Cr3FeAl4 in P4/mmm; GGA-PBEsol (remark: not the ground state); magnetic moment 1.06 μB per atom
Sn<sub>2</sub>AuPdAg<sub>2</sub> in P4/nmm, tetragonal; HSE; electronic density of states near the Fermi level (within about 0.4 eV) 0.274 states/eV per atom
SiI3At in Pmn21, at 4 GPa; HSE06+D3; a 7.912 Å; unit-cell edge length b 6.765 Å; lattice parameter c 6.458 Å; D<sub>calc</sub> 5.946 g/cm3; mean nearest-neighbour (NN) spacing 2.428 Å; smallest first-neighbour distance of silicon 2.407 Å
PdCaPO<sub>6</sub> in P312, trigonal; HSE (remark: doubtful: the average over energy may be far from the value at the Fermi level itself, and can even change the other way); electronic density of states near the Fermi level (within about 0.2 eV) 0.432 states/eV per atom